Calculated properties

* gaseous W(CO)2(PH3), name: dicarbonyl(phosphine)tungsten: r2SCAN-D4//ωB97X-D3(BJ) (remark: not checked against measurements; a ground state's spin is unsure) IP_ad 7.19 eV
* gaseous Ni(CO)2(N2), name: dicarbonyl(dinitrogen)nickel: ωB97M-V//ωB97X-D3(BJ) (remark: not checked against measurements; far from the other functionals; the double hybrid and the other functionals disagree) IP_ad 7.22 eV
* gaseous Si2, name: disilicon: PBE0-D3(BJ)//ωB97X-D3(BJ) IP_ad 7.85 eV
* gaseous ZnMeCl, name: chloro(methyl)zinc: B2GP-PLYP-D3(BJ)//ωB97X-D3(BJ) (remark: not checked against measurements) IP_ad 10.29 eV, adiabatic electron affinity 0.13 eV, anion VDE 1.18 eV
* gaseous SiI, name: iodosilylidyne radical: ωB97M-V//ωB97X-D3(BJ) IP_ad 7.08 eV
* gaseous SeMe(iPr), name: isopropyl(methyl)selenium: CCSD(T)//ωB97X-D3(BJ) (remark: not checked against measurements) IP_ad 8.10 eV
* gaseous NCl3, name: nitrogen trichloride: B2GP-PLYP-D3(BJ)//ωB97X-D3(BJ) (remark: not checked against measurements) IP_ad 9.54 eV, vertical electron affinity 1.04 eV, adiabatic electron affinity (anion strongly elongated) 2.37 eV, anion VDE (highly stretched anion) 3.62 eV
* gaseous InI, name: indium monoiodide: CCSD(T)//ωB97X-D3(BJ) (remark: not checked against measurements; the ion may have a lower form) IP_ad 8.77 eV
* gaseous Mn(OH)(CO)3, name: tricarbonyl(hydroxo)manganese: r2SCAN-D4//ωB97X-D3(BJ) (remark: not checked against measurements) IP_ad 8.47 eV
* gaseous MoCpCl(CO), name: carbonylchloro(cyclopentadienyl)molybdenum: r2SCAN-D4//ωB97X-D3(BJ) (remark: not checked against measurements; a ground state's spin is unsure) IP_ad 6.97 eV
* gaseous TiCl3(OSiH3), name: trichloro(siloxo)titanium: r2SCAN-D4//ωB97X-D3(BJ) (remark: not checked against measurements; the ion is at best metastable) IP_ad 10.64 eV
* gaseous In(SiCl3)Cl, name: chloro(trichlorosilyl)indium: ωB97M-V//ωB97X-D3(BJ) (remark: not checked against measurements) IP_ad 7.05 eV
* gaseous WCl5(NEtMe), name: pentachloro(ethylmethylamido)tungsten: ωB97M-V//ωB97X-D3(BJ) (remark: not checked against measurements; the ion is at best metastable) IP_ad 8.67 eV
* gaseous IrFCl2, name: dichlorofluoroiridium: r2SCAN-D4//ωB97X-D3(BJ) (remark: not checked against measurements; a ground state's spin is unsure) IP_ad 9.55 eV
* gaseous Fe(CO)2(PH3), name: dicarbonyl(phosphine)iron: ωB97M-V//ωB97X-D3(BJ) (remark: not checked against measurements; a ground state's spin is unsure) IP_ad 5.91 eV
* gaseous PHF2, name: difluorophosphine: CCSD(T)//ωB97X-D3(BJ) (remark: not checked against measurements) IP_ad 10.34 eV